a freestanding (10-10)-oriented α-Al2O3 (corundum structure, R-3c) film 12 cation layers thick (indexed with a = 4.8 Å, b = 4.8 Å, c = 13.0 Å, coverage of 2 NH3 per 62 Å² on each surface) was studied in r2SCAN+rVV10 (remark: not checked against measurements), where its in-plane surface stress τ in the direction of the 4.75 Å cell vector (positive in tension) equals -0.46 N/m, its in-plane surface stress normal to the 4.75 Å lattice vector (positive = tensile) equals 0.18 N/m and its magnitude of the shear component of the surface stress along the 4.75 Å axis equals 0.64 N/m.